CrFe4Pt in F-43m, No. 216
functional: r²SCAN
closest Fe–Fe contact distance: 2.39 Å
shortest Cr–Fe bond length: 2.80 Å
shortest Fe–Pt bond length: 2.80 Å

C11H11IN2O2 in P-1, No. 2
functional: r²SCAN+rVV10
shortest C–I bond length: 2.10 Å